PBEsol+U+V (U and V by linear response) predicts that YCrB2O6 (R-3) (element: Cr) has a largest atomic magnetic moment from PBEsol+U+V of 2.52 μB.